First-principles data

amorphous InGaZnO4 quenched at 3 K/ps, In atom (bonded to 5 O and 1 H; to 6 O without the defect; 1.92 Å from the defect) at an O vacancy holding two H (charge 0; as two H on metals; the missing O was bonded to 2 In and 1 Zn; nearest metals In at 2.0 Å, In at 2.1 Å, Zn at 2.2 Å, Ga at 2.9 Å and Zn at 3.3 Å) | r²SCAN (remark: such values missed their lab check, which had only other elements; a learned potential made the glass) | quadrupole coupling constant C_Q of ¹¹⁵In 227 MHz | EFG asymmetry parameter η 0.66